DFT results

crystal & system & functional & remark & adsorption energy, defined as E(adsorbate/surface) − E(surface) − E(free adsorbate) [eV] & adsorption energy per half F$_2$ molecule consumed, free F$_2$ as reference [eV] \\
\hline
atomic F adsorbed on α-quartz SiO2(0001) with 9.7 geminal silanols per nm² & coverage of 0.70 nm⁻² & HSE06-D3//r²SCAN+rVV10 & the same calculation in r2SCAN+rVV10 missed its lab check; a bond of the surface opens & -0.71 & 0.07 \\